compound  symmetry  method  incompressibility [GPa]
Hf<sub>3</sub>Ge  I-4  DFT (PBEsol)  128